We ran CCSD(T)//ωB97X-D3(BJ) on gaseous TiOI2 (name: diiodooxotitanium) (remark: not checked against measurements) and found that its vertical ionization energy is 9.83 eV, its IP_ad (cation rearranges during geometry optimization) is 9.41 eV and its adiabatic electron affinity (AEA) is 2.71 eV. We ran B2GP-PLYP-D3(BJ)//ωB97X-D3(BJ) on gaseous Pd(allyl) (name: (allyl)palladium) (remark: not checked against measurements) and found that its vertical ionization energy is 6.34 eV, its adiabatic IE is 6.23 eV, its adiabatic EA with rearrangement of the anion is 1.05 eV and its anion VDE (rearranged anion structure) is 1.40 eV. When gaseous Se(NCO)2 (name: bis(isocyanato)selenium) is calculated with PBE0-D3(BJ)//ωB97X-D3(BJ) (remark: not checked against measurements), the vertical ionization energy is 9.11 eV, the adiabatic IE is 8.67 eV, the vertical electron affinity is 0.35 eV, the adiabatic electron affinity (AEA) is 2.30 eV and the VDE (anion) is 3.76 eV. When gaseous TiCl (name: titanium monochloride) is calculated with CCSD(T)//ωB97X-D3(BJ), the vertical ionization energy is 7.05 eV. When gaseous NbF4Cl (name: chlorotetrafluoroniobium) is calculated with r2SCAN-D4//ωB97X-D3(BJ) (remark: not checked against measurements), the vertical ionization energy is 12.69 eV, the adiabatic IE is 11.26 eV, the vertical electron affinity is 1.29 eV, the adiabatic electron affinity (AEA) is 2.04 eV and the VDE (anion) is 2.52 eV. We ran B2GP-PLYP-D3(BJ)//ωB97X-D3(BJ) on gaseous Ni(acac)2 (name: bis(acetylacetonato)nickel) (remark: not checked against measurements; a ground state's spin is unsure; spin-contaminated; an electronic state is unsure) and found that its vertical ionization energy is 7.72 eV. We ran CCSD(T)//ωB97X-D3(BJ) on gaseous V(O)Me3 (name: trimethyloxovanadium) (remark: not checked against measurements) and found that its vertical ionization energy is 10.15 eV, its IP_ad (cation rearranges during geometry optimization) is 7.63 eV, its vertical electron affinity is 0.78 eV, its adiabatic electron affinity (AEA) is 1.40 eV and its VDE (anion) is 1.74 eV. When gaseous LuS (name: lutetium monosulfide) is calculated with r2SCAN-D4//ωB97X-D3(BJ) (remark: not checked against measurements), the vertical ionization energy is 6.93 eV, the adiabatic IE is 6.91 eV, the vertical electron affinity is 1.60 eV, the adiabatic electron affinity (AEA) is 1.65 eV and the VDE (anion) is 1.69 eV. When gaseous GeH2Cl2 (name: dichlorogermane) is calculated with ωB97M-V//ωB97X-D3(BJ), the vertical ionization energy is 11.48 eV. When gaseous C2N2 (name: cyanogen) is calculated with PBE0-D3(BJ)//ωB97X-D3(BJ), the vertical ionization energy is 13.26 eV and the adiabatic IE is 13.02 eV. We ran B2GP-PLYP-D3(BJ)//ωB97X-D3(BJ) on gaseous SnH (name: tin monohydride) (remark: not checked against measurements) and found that its vertical ionization energy is 7.26 eV, its adiabatic IE is 7.26 eV, its vertical electron affinity is 1.07 eV, its adiabatic electron affinity (AEA) is 1.08 eV and its VDE (anion) is 1.08 eV. When gaseous Cl2O (name: dichlorine monoxide) is calculated with ωB97M-V//ωB97X-D3(BJ) (remark: not checked against measurements), the vertical ionization energy is 10.87 eV, the vertical electron affinity is 0.95 eV and the adiabatic EA with a considerably stretched optimized anion is 2.50 eV.